DFT results

Crystal & Space group & Theory & Calculated band gap [eV] \\
\hline
LiSrLa3FeO8 & Amm2 & HSE06 & 3.18 \\
C22H36F8I2N2O2 & P-1 & HSE06 & 3.05 \\